{"formula": "Cs2HgRb2Sb2", "sg": "R-3m, rhombohedral", "case": "+2% (0001) biaxial strain, out-of-plane dimension fixed", "xc": "hybrid DFT (HSE06)", "theoretical lowest direct band-gap energy E_dir [eV]": 1.347, "harmonic mean of the directional hole effective masses [m0]": 1.282, "E_strained − E_unstrained [meV per atom]": 3.035, "average in-plane stress (tensile positive) [GPa]": 0.438}
{"formula": "calcium dioxide", "sg": "I41/amd, tetragonal", "xc": "HSE12", "remark": "doubtful: it includes the strain energy of another functional's geometry", "E − E(I4/mmm) [meV per atom]": 895.4}
{"formula": "Bi2SbGaS6", "sg": "R3m", "xc": "TPSSh", "theoretical lowest direct band-gap energy E_dir [eV]": 1.175}
{"formula": "β-V2O5", "sg": "P21/m", "case": "+2% biaxial strain in the (001) plane", "xc": "r2SCAN+D3(BJ)", "remark": "doubtful", "m_e* [m0]": 1.21}
{"formula": "Ag2CuNi3Sn2", "sg": "Pm, monoclinic", "xc": "WC", "DOS within ~0.2 eV of E_F [states/eV per atom]": 0.544}
{"formula": "LiIn2F6", "sg": "P321", "xc": "DFT-PBEsol", "DOS within ~0.2 eV of E_F [states/eV per atom]": 0.146}
{"formula": "CuFeHf2", "sg": "P4/mmm, tetragonal", "xc": "hybrid DFT (HSE06)", "remark": "without LO-TO splitting", "highest phonon wavenumber at q = 0 (without LO–TO splitting) [1/cm]": 218}
{"formula": "InPd2Pt6", "sg": "Imm2, orthorhombic", "xc": "r2SCAN+SOC", "remark": "doubtful: it includes the strain energy of another functional's geometry", "ΔE_f [eV per atom]": -0.21}
{"formula": "Gd3OZr", "sg": "P-4m2, tetragonal", "xc": "MACE-MPA-0 (machine-learned potential)", "cell volume per atom [A^3/atom]": 23.3}
{"formula": "As2BaCaCd", "sg": "Cmc21, orthorhombic", "xc": "PET-MAD-S 1.6 (machine-learned potential)", "G_H [GPa]": 28.60, "E_Hill [GPa]": 70.29, "VRH Poisson's ratio": 0.229, "polycrystalline longitudinal elastic wave velocity v_l [km s⁻¹]": 3.976, "transverse wave speed c_T in a polycrystalline solid [km s⁻¹]": 2.357, "Debye temperature Θ_D from the average sound velocity [K]": 254.8}
{"formula": "AlFe3Mg2", "sg": "R-3m, rhombohedral", "xc": "hybrid DFT (HSE06)", "net spin moment [μB/atom]": 1.28}
{"formula": "Y2S2Se", "sg": "C2", "xc": "DFT-PBEsol", "harmonic mean of the directional hole effective masses [m0]": 0.449, "ΔE vs. Immm order [meV per atom]": 15.59}